Computed values

crystal; space group; system; functional; smallest vertical quasi-particle gap at the G₀W₀ level with an r²SCAN reference [eV]; lowest direct bandgap relative to the fundamental bandgap (one-shot GW from r2SCAN) [eV]
NH4IO4; I4_1/a, tetragonal; start: r²SCAN; G0W0@r2SCAN; 6.12; 0.00